Computed values

RuCo4NiGa2 (space group R-3m) was studied in DFT-r2SCAN, where its enthalpy of formation equals -0.11 eV atom⁻¹.